GGA-PBEsol run on copper at the [11̄0] tilt Σ3 (112) symmetric coincidence-site-lattice grain boundary in BCC W, one solute atom per 0.74 nm² (remark: the same calculation in r2SCAN missed its lab check) finished: solute binding energy at the most stable site relative to a substitutional site in bulk W, negative if bound = -0.38 eV
DD-r²SCAN run on theta-Al₂O₃, Mg_Al–Mg_Al, in its lowest form at each charge (remark: the supercell may bias an open shell's anisotropy; not checked against measurements) finished: dE_f/dε for biaxial strain in the (001) plane, tension positive, q = 0 = -272 meV/%, formation energy change per unit tensile strain under [100] uniaxial stress, defect charge 0 = -58 meV/%